Simulation summary

We ran r2SCAN ΔSCF on r2SCAN+rVV10 geometries on an O atom (bonded to 2 O) of intact adsorbed O3 on aminated m-HfO₂(001) with 3.8 bridging NH₂/nm² and 3.8 bridging OH/nm² (surface concentration Γ = 0.95 nm⁻²) (remark: not checked against measurements; the surface is metastable, as it has a lower form; at best metastable, as a reacted form is lower; a bond of the surface opens; less sure, as electrons probably drifted into a level that the hole pulls down) and found that its core-level shift of O 1s with respect to the O bonded to 2 O in gaseous O₃ is -8.59 eV and its final-state part of the O 1s core-level shift relative to O bonded to 2 O in gas-phase O₃ is -2.67 eV. We ran harmonic transition-state theory on r2SCAN+rVV10//rev-vdW-DF2 on the reaction CCCH2CH2CH(O)CO* → CCCH2CH2CHO* + CO* on Ir(100) (remark: the same calculation in rev-vdW-DF2 missed its lab check on barriers) and found that its log10 of the rate constant of the forward reaction in s⁻¹ at 200 °C is 7.7, its log10 of the rate constant of the forward reaction in s⁻¹ at 300 °C is 8.8, its log10 of the rate constant of the forward reaction in s⁻¹ at 400 °C is 9.6 and its log10 of the backward rate constant in site⁻¹ s⁻¹ at 300 °C and unit coverages is -4.2. We ran DD-PBE0 on HSE06 geometries on F on the O site neighboring Ge on the Zr site (F_{O}–Ge_{Zr}) in monoclinic ZrO₂ (charge 0, spin 1/2, on the O site with 3 Zr at a mean 2.09 Å, about C1 symmetry, nucleus: Ge with 4 O at 1.83 to 2.23 Å, part of the defect and with the most spin) (remark: this charge is never the stable one; the isotropic part lacks core polarization) and found that its isotropic hyperfine coupling A_iso of the ⁷³Ge nucleus is -1108 MHz and its ⁷³Ge anisotropic hf coupling A_aniso (A∥ = A_iso + 2A_aniso) is -13.7 MHz. When the ligand transfer F* + Sn(CH3)4 → CH3* + SnF(CH3)3, which hands CH3 to a top Hf atom (originally bonded to 6 F) on (100) facet of HfF₄ (periodic surface cell, 1.52 nm² in area) is calculated with transition-state theory on HSE06-D3(BJ)//r2SCAN+rVV10 (remark: r2SCAN+rVV10 missed its lab check on barriers; the products lie above the transition state), the log10 of the unimolecular rate constant in s⁻¹ at 150 °C, adsorbed state to transition state is 4.8, the log10 of the unimolecular rate constant in s⁻¹ at 250 °C, adsorbed state to transition state is 6.0 and the log10 of the unimolecular rate constant in s⁻¹ at 350 °C, adsorbed state to transition state is 6.9. When the recoil ejection of N from the surface of initially bare Cu(111), then modified (added N: 1.5 per nm²) (kick along the outward normal to the N atom, which has 3 N-Cu bonds to the surface and is outermost, 0.66 nm² cell at 0 K) is calculated with r2SCAN+rVV10 on r2SCAN geometries (remark: the same calculation in r2SCAN missed its lab check on differences between elements' cohesive energies), the single-point removal energy of neutral N with no geometry optimization is 3.65 eV. We ran DD-r2SCAN on F in an interstitial position (Fᵢ) in alpha-quartz SiO₂ in P3₂21, No. 154 (net spin moment: 0 μB for charge +1, 1 μB for charge 0, metastable defect configuration for charge +1) (remark: the same atoms are lower as another defect) and found that its (+/0) CTL above the VBM is 1.91 eV and its (+/0) CTL below the CBM is 8.67 eV. When one N₂ molecule on suspended graphene containing a single-ring six-atom hole (chemisorbed) is calculated with r2SCAN+rVV10 (remark: one such state, which may not be the lowest), the centre-of-mass height above the mid-plane of the sheet is 0.03 Å, the lateral distance of the center of mass from the defect center is 1.33 Å, the acute inclination of the molecular axis to the sheet normal is 90 deg, the Bader charge of the molecule is -1.16 e, the minimum molecule–sheet distance d(N_mol–C_sheet) is 1.36 Å and the N-N bond distance in the molecule is 1.295 Å. We ran r2SCAN+rVV10 on a 4-layer stack of GaSe in AbbA BccB CbbC AccA stacking (sites lettered from the bottom, anions in capitals) and found that its lattice constant set equal to that of the freestanding monolayer is 3.751 Å. We ran PW6B95-D3(BJ)//ωB97X-D3(BJ) on Pt(CH₃)₂(CO)₂ + Si₂H₆ → Pt(SiH₃)(CH₃)(CO)₂ + SiH₃CH₃ (silylation, gas phase) (remark: not checked against measurements; a far lower saddle may exist) and found that its singlet TS enthalpy at 298 K with respect to the isolated reactants (step 2 of 2) is 88.8 kJ/mol. When the gas-phase dissociative ionization e⁻ + LaCl2(NEt2) → LaCl(NEt2) + Cl⁺ + 2 e⁻ is calculated with CCSD(T)//ωB97X-D3(BJ) (remark: not checked against measurements), the thermodynamic threshold (T = 0 K) is 18.20 eV. We ran r2SCAN+rVV10//rev-vdW-DF2 on cleavage of SiHCl₃* into SiCl₃* + H* on a CoSi₂(111) slab terminated by Si and pre-covered by 1.3 diisopropylacetamidinate per nm² (1.49 nm² cell, iPr-amd: N,N'-diisopropylacetamidinate) (remark: the same calculation in rev-vdW-DF2 missed its lab check on clean surfaces' barriers) and found that its forward barrier Ea,fwd, referenced to the adsorbed reactant is 0.77 eV and its ETS relative to the gas-phase reactant is 0.35 eV. When a free-standing (101) film of 8 cation layers cut from polar orthorhombic (Pca21) Hf0.5Zr0.5O2 (polar axis c, Hf and Zr in alternate planes, with 3 NH3 taken up on each face per 37 Å² cell) is calculated with r2SCAN+rVV10 (remark: not checked against measurements; it may have no barrier to the lower form; some molecules are loosely bound and turn easily; sensitive to the arrangement of H; only metastable; the k-mesh can miss a band edge), the ionization energy at the positive polar face is 3.35 eV, the ionisation energy at the polarisation's negative face is 4.44 eV, the electron affinity of the positive polar surface is 0.93 eV, the EA of the negatively polarized surface is 2.02 eV and the calculated band gap (counting any surface states) is 2.42 eV.